DFT results

- hexagonal Gd₂RhAl₃ (space group #194): DFT-r2SCAN Vzz(Gd) 6.29 ×10²¹ V/m², η of the EFG at Gd 0.10, magnitude of e²qQ/h at the Gd site 193 MHz, Gd NQR frequency ν_NQR (highest line) 96.7 MHz, Vzz(Rh) 3.39 ×10²¹ V/m², η of the EFG at Rh 0.04
- hexagonal CsGe₃TaO₉ (space group #188): DFT-r2SCAN Vzz(Cs) 8.82 ×10²¹ V/m², η of the EFG at Cs 0.00, magnitude of e²qQ/h at the Cs site 0.732 MHz, Cs NQR frequency ν_NQR (highest line) 0.157 MHz, Vzz(Ge) 5.51 ×10²¹ V/m², η of the EFG at Ge 0.24
- tetragonal Y₂Cu₃Zn₅ (space group #115): DFT-r2SCAN Vzz(Y) 4.69 ×10²¹ V/m², η of the EFG at Y 0.02
- Bi(TeO3)F (space group Pca21): DFT-r2SCAN Vzz(Bi) -22.5 ×10²¹ V/m², η of the EFG at Bi 0.15, magnitude of e²qQ/h at the Bi site 229 MHz, Bi NQR frequency ν_NQR (highest line) 38.1 MHz, Vzz(Te) -46.8 ×10²¹ V/m², η of the EFG at Te 0.10